Calculated properties

Task: estimate the PBE0-D3(BJ) on r²SCAN+rVV10 geometries result for one Ar atom in SiO2 (amorphous, low density) (remark: not checked against measurements; the glass is a bond-switching model; in some cells the top is approximate, as no saddle converged).
Answer: median permeation barrier over 5 cells (highest point on the lowest-barrier path through the glass, relative to the free gas) 0.04 eV and median diffusion barrier over 5 cells (highest point on the lowest-barrier path through the glass, relative to the lowest-energy site) 0.30 eV